Calculated properties

Task: estimate the WC result for TaSi in Pnma.
Answer: calculated E$_g$ 0.00 eV